Computed values

Crystal; Space group; System; Method; Result
barium platinate; Cmcm, orthorhombic; using the SrPtO3 cell parameters; r2SCANh; calculated minimum vertical band gap 2.069 eV
SnMoS4; -; sheet, both in-plane lattice constants changed by +3.2%; optPBE-vdW; calculated minimum vertical band gap 0.461 eV
PbZn2SeTe2; P3m1, trigonal; 2 GPa; HSE; calculated minimum vertical band gap 1.258 eV
Tl2SnSeTe; P2_1/m, monoclinic; -; r2SCAN50; "calculated minimum vertical band gap 2.570 eV; 50th-percentile optical transition energy 4.817 eV"
cuprous aluminate; C2, monoclinic; -; HSE; calculated minimum vertical band gap 2.056 eV
C5H5ClIN; P2_1/m, monoclinic; -; GW (G0W0@r2SCAN); calculated minimum vertical band gap 4.702 eV
SbGaO2Se; P4mm, tetragonal; +1.5% (001) biaxial strain; r2SCAN0; "calculated minimum vertical band gap 3.409 eV; 50th-percentile optical transition energy 6.586 eV"
Na4AuH3; Fmmm, orthorhombic; -; MS0; calculated minimum vertical band gap 1.627 eV